DFT results

anisotropic Eliashberg theory in PBEsol gives hexagonal PbGa₅Ba₅ (P-6m2) a superconducting temperature by anisotropic Eliashberg theory of 0.8 K.